First-principles data

r²SCAN ΔSCF gives a Pt atom (bonded to 9 Pt at 2.77 to 3.06 Å and 2 Hf at 2.88 to 3.15 Å; 2.9 Å from the defect's centre; 0.3 Å outside the electrode's outer plane) at H on O's site (1.9 Å into the amorphous HfO2 from the electrode's outer plane) in a stack of amorphous HfO2 between Pt(111) electrodes (remark: atoms' shifts narrowly missed their lab check; one small model of the interface; the stack has a lower, rebuilt form; includes a wider rearrangement of the stack; atoms move off their sites) a Pt 4f core-level shift relative to the mean binding energy inside the defect-free electrode of 0.00 eV.